DFT results

rhombohedral Bi2Se3 [R-3m]; DFT-LDA; calculated minimum vertical band gap: 0.203 eV; vs experimental value: band gap 0.3 eV (298 K)
ordered Hf0.5Zr0.5S2 [P21/m], (010) face, 5.6 Å film; HSE06 hybrid DFT; calculated minimum vertical band gap: 1.545 eV
ZrSiC2 [P3m1], (11-20) face, 8.2 Å film; HSE06@PBE (remark: doubtful: the cells may differ in a second way, such as a distortion that only some of them made, so their differences needn't come from the stated change); calculated minimum vertical band gap: 1.180 eV
ordered AlP0.4As0.6 [I-4m2], (100) face, 5.9 Å film; HSE06 hybrid DFT; calculated minimum vertical band gap: 1.120 eV